a single Ir adatom on Ta(110) under 1.5% of biaxial tension was studied in r2SCAN+rVV10, where its distance to the nearest Ta atom (at its lowest site) equals 2.45 Å, its height above the clean surface's outermost atom (at its lowest site) equals 1.71 Å, its Bader charge (at its lowest site) equals -1.23 e and its magnitude of its Hirshfeld spin moment (at its lowest site) equals 0.00 μB.